First-principles data

PET-OMAD-S+D3(BJ) (machine-learned potential) run on CdSbCl [P21/m] (remark: doubtful: this method may have relaxed the cell to another structure than the given one; without LO-TO splitting) finished: highest zone-center phonon frequency = 219 cm⁻¹
PET-OMAD-S (machine-learned potential) run on ordered Zn0.5Hg0.5S [Pmn2_1, No. 31], +1.5% biaxial strain in (001), no Poisson relaxation (remark: without LO-TO splitting) finished: highest zone-center phonon frequency = 309 cm⁻¹
DFT (r2SCAN) run on chalcopyrite-type CuPN2, +1.5% [110] uniaxial strain (remark: without LO-TO splitting) finished: highest zone-center phonon frequency = 1025 cm⁻¹
MACE-MPA-0 (machine-learned potential) run on WTi5 [R32, No. 155] (remark: without LO-TO splitting) finished: highest zone-center phonon frequency = 230 cm⁻¹
MACE-MPA-0 (machine-learned potential) run on ordered Sn0.375Si0.125Ge0.5 [Amm2, No. 38], (100)-plane biaxial strain: +1% (remark: without LO-TO splitting) finished: highest zone-center phonon frequency = 294 cm⁻¹
DFT-PBEsol run on B19 VPt, +4.5% strain along the [001] axis, no transverse cell relaxation (remark: without LO-TO splitting) finished: highest zone-center phonon frequency = 226 cm⁻¹
hybrid DFT (HSE06) run on Ni3In [Pm-3m] (remark: without LO-TO splitting) finished: highest zone-center phonon frequency = 252 cm⁻¹
DFT-PBEsol run on Ca2V2O7 [P-1], +2% biaxial strain in the (001) plane (remark: without LO-TO splitting) finished: highest zone-center phonon frequency = 912 cm⁻¹